DFT results

Formula; Case; Functional; Remark; Phonon thermal conductivity at 200 K [W/mK]; Phonon thermal conductivity at 400 K [W/mK]; Phonon thermal conductivity at 600 K [W/mK]
4H-silicon carbide; manganese-on-carbon substitution, 4H, C(k) site, charge state +2, 3 unpaired electrons, off-center Mn resembling an interstitial-vacancy pair, free-carrier scattering neglected, defect concentration 1×10²⁰ cm⁻³, directionally averaged; r2SCAN + T-matrix and Boltzmann transport; "this method missed its lab check on dopants that give free carriers; the defect's scattering is probably a little low; leaves out scattering by the defect's spin or reorientation"; 237; 107; 75.6